formula & symmetry & functional & result \\
\hline
Sn$_{2}$Ge$_{2}$TeSe$_{3}$ & Cm, No. 8 & GGA-PBE & mean nearest-neighbour (NN) distance of tellurium for a coordination number of 6 3.077 Å; mean nearest-neighbour (NN) distance of selenium for a coordination number of 6 3.037 Å \\
Sn$_{2}$Ge$_{4}$Te$_{3}$Se$_{3}$ & Cm, No. 8 & GGA-PBEsol & mean nearest-neighbour (NN) distance of tellurium for a coordination number of 6 3.015 Å; mean nearest-neighbour (NN) distance of selenium for a coordination number of 6 2.931 Å \\
Pb4SnTeS4 & Cm & GGA-PBEsol & mean nearest-neighbour (NN) distance of tellurium for a coordination number of 6 3.137 Å; mean nearest-neighbour (NN) distance of sulfur for a coordination number of 6 2.961 Å \\
SnCdPbTe$_{2}$Se & Cm, No. 8 & GGA-PBEsol & mean nearest-neighbour (NN) distance of tellurium for a coordination number of 6 3.112 Å; mean nearest-neighbour (NN) distance of selenium for a coordination number of 6 3.008 Å \\